Computed values

Mg₄GeS₅ (space group I4) / r²SCAN / hole mass (harmonic mean over directions) 0.293 m_e / shear modulus (Hill average) 51.08 GPa / Young's modulus (Hill average) 124.2 GPa / elastic constant C11 148.3 GPa / elastic constant C12 41.75 GPa
WRu₂Ag (space group Ama2) / PBEsol / volume 14 Å³/atom
Au2Si (space group Fm-3m) / HSE06 / calculated band gap 0.0 eV
Pb2NiN2 (space group Fmmm) / SevenNet-l3i5 (machine-learned potential) / highest zone-centre vibration of the computed cell 683.4 cm⁻¹
ScTi₂Zn₆ (space group P6/mmm) / PBEsol / bulk modulus 107 GPa
Ti₂NiH₂ (space group I4/mmm) / rev-vdW-DF2 / density of states within about 0.2 eV of the Fermi level 0.927 states/eV per atom
Rb₅NaO₂Te (space group P4/mmm) / HSE06 / calculated band gap 1.6 eV
Ca₂Mg₃InZn₄ (space group C222) / HSE06 (remark: doubtful) / energy of mixing from CaMg2Zn2 and CaIn2Zn2 in the I4/mmm structure -17.55 meV/atom
zinc-blende MgSe (space group F-43m) / PBEsol / shear modulus (Hill average) 15.10 GPa / Young's modulus (Hill average) 41.01 GPa / elastic constant C11 59.21 GPa / elastic constant C12 42.50 GPa / elastic constant C44 22.44 GPa / Poisson's ratio (Hill average) 0.358
Zn₄SSeTe₂ (space group R3m) / PET-OMat-S (machine-learned potential) / elastic constant C44 21.36 GPa / Poisson's ratio (Hill average) 0.289 / longitudinal speed of sound in a polycrystal 4.027 km/s / transverse speed of sound in a polycrystal 2.193 km/s / elastic Debye temperature 247.0 K
Ca₆SeTe₂S₃ (space group C2) / AM05 / hole mass (harmonic mean over directions) 0.399 m_e
Hf6O (space group P-31m) / r²SCAN / volume 19 Å³/atom
Nb₅Cr (space group Cmmm) / PBEsol / volume 16 Å³/atom
Ta₂Ru (space group Fmmm) / r²SCAN+D3(BJ)+SOC / density of states within about 0.4 eV of the Fermi level 0.767 states/eV per atom
MgAgZn (space group P6̄m2) / WC / density of states within about 0.2 eV of the Fermi level 0.276 states/eV per atom / mean Fermi velocity 10.46 10⁵ m/s
Ga₃PSb₂ (space group P3m1), [0001]–[112̄0] shear strain: +4.5% / LDA / density of states within about 0.2 eV of the Fermi level 0.048 states/eV per atom / energy relative to the unstrained cell 5.400 meV/atom / shear stress 1.531 GPa
CuAuSn (space group I4/mmm), +1.5% biaxial strain in the (001) plane, other dimensions held / PBEsol (remark: without LO-TO splitting) / top optical phonon 174 cm-1
MgLaPd₂Ge (space group I4̄m2) / PBEsol / energy of formation -0.7 eV/atom
half-Heusler NbIrSn, biaxial ε∥ = +1.6%, (001) plane / r²SCAN / energy relative to the unstrained cell 8.712 meV/atom / mean in-plane stress, positive in tension 4.479 GPa
LiGaSeS (space group I2₁2₁2₁) / HSE06 / calculated band gap 3.7 eV
IrPdHf₂ (space group Fm3̄m) / vdW-DF2 / volume 19 Å³/atom
Y₅AlN₆ (space group Cmmm) / LDA / calculated smallest direct gap 0.426 eV
La₃YSc₂Se₃S₃ (space group Cm), at the lattice parameters of La₃YLu₂Se₃S₃ / PBEsol (remark: without LO-TO splitting) / top optical phonon 298 cm-1
Mg₂CdHgTe₄ (space group I4̄) / PBEsol+D3 (remark: without LO-TO splitting) / top optical phonon 277 cm-1
Sc₂InAuO₆ (space group P1̄) / MACE-MPA-0 (machine-learned potential) / bulk modulus 130 GPa
Mg₃TiPd₄ (space group P4/mmm) / HSEsol / volume 16 Å³/atom
Sr₂Al₃GaS₄Se₄ (space group Pm) / r²SCAN / mean electron mass 0.70 m_e
InCl₂Br (space group C2/m) / LDA (remark: without LO-TO splitting) / top optical phonon 286 cm-1
Cu2Bi2O2SSe (space group P4mm), -1.2% uniaxial strain along [001] / rVV10 / lowest optical phonon at the zone centre (negative if imaginary) 42.31 cm⁻¹
LaPtAsO₆ (space group P312), at the lattice parameters of LaPtSbO₆ / GW (G₀W₀@HSE06) / calculated smallest direct gap 4.565 eV
Mg₂SiO₄ (space group P3̄m1), +2.4% axial strain in the [11̄00] direction / HSE06+BSE / refractive index at 589 nm with excitons 1.752; vs experiment: unstrained Mg2SiO4 (orthorhombic, Pnma): refractive index 1.65 (at 589 nm)
Ga₂Al₂As₃Sb (space group C2), biaxial ε∥ = -2%, (001) plane / mBEEF / calculated smallest direct gap 1.312 eV